Simulation summary

PET-OMat-S (machine-learned potential) gives MnMoP2 [P63/mmc, no. 194] (remark: without LO-TO splitting) a highest zone-center phonon frequency of 416 cm⁻¹.

PBEsol predicts that TaMoCo8Al2 [P3m1, no. 156] (remark: without LO-TO splitting) has a highest zone-center phonon frequency of 409 cm⁻¹.